First-principles data

Task: estimate the PBEsol result for CMoTi (110) [#109] (t_film = 4.5 Å).
Answer: E_vac − EF 3.54 eV

Task: estimate the rVV10 result for ordered HfS₀.₂₅Se₁.₇₅ [#6].
Answer: computed largest energy gap near the Fermi level 0.448 eV and computed HOMO-LUMO gap 0.448 eV

Task: estimate the HSE12 result for Cu₃GaGe₄La₂ [#115].
Answer: mean density of states in a window of roughly ±0.4 eV centred on EF 0.161 states/eV per atom

Q: What does HISS give for a neutral Sc antisite on the In site (Sc_In) in In₂OSc₄ [#139] (supercell size: 35 atoms)?
A: The mean density of states in a window of roughly ±0.4 eV centred on EF is 0.354 states/eV per atom.

Task: estimate the r2SCAN result for Rb2TeO2F4 [I4/m].
Answer: computed smallest direct gap 4.101 eV

Q: What does r2SCAN give for Ga at the Zn position (Ga_Zn) (site 2 of 3) in Al₃InSr₂Zn₄ [#21] (1 out of 12)?
A: The substitutional energy is -0.39 eV.

Q: What does HSE06 give for AgISe₃ [#53]?
A: The computed largest energy gap near the Fermi level is 2.491 eV and the computed HOMO-LUMO gap is 2.491 eV.

Q: What does PBEsol+SOC give for a sheet of Cu2TiTe3?
A: The E_vac − EF is 4.49 eV.

Task: estimate the LDA result for a neutral C vacancy in Zr2PbC [P63/mmc] (32-atom cell, from the pure elements) (remark: doubtful: it includes the strain energy of another functional's geometry).
Answer: ΔEf 3.24 eV

Task: estimate the SevenNet-l3i5 (machine-learned potential) result for F₇RbSc₂ [#65].
Answer: cell volume per atom 14.9 Å^3/atom

Q: What does r2SCAN give for a neutral vacant Te site (Va_Te) (site 1 of 2) in ordered Hg₀.₅Zn₀.₅Te [#33] (pure-element reservoirs, 32-atom supercell)?
A: The ΔEf is 1.77 eV.

Q: What does SevenNet-l3i5 (machine-learned potential) give for stannite Cu₂GeHgTe₄ (100) [#121] (t_film = 6.1 Å)?
A: The surface energy is 0.33 J/m2.

Task: estimate the HISS+SOC result for a (010)-oriented slab of Sc₆SnZn₅ (approx. thickness: 7 Å, orientation: {110} (parent cubic basis)).
Answer: mean density of states in a window of roughly ±0.2 eV centred on EF 0.667 states/eV per atom

Task: estimate the r2SCAN result for Fe₂Mn₂Ni₂Pd [#44] (remark: doubtful).
Answer: cell volume per atom 12.8 Å^3/atom

Q: What does r2SCAN give for a neutral vacant Ag site (Va_Ag) in AgAl₆Cu [#225] (supercell size: 32 atoms)?
A: The mean radial shift ⟨Δr⟩ of the defect's first neighbours (negative if inward) is -0.048 Å and the maximum host-atom displacement is 0.048 Å.

Task: estimate the r2SCAN+rVV10 result for B₆CaV₂ [#71].
Answer: computed band gap 0.00 eV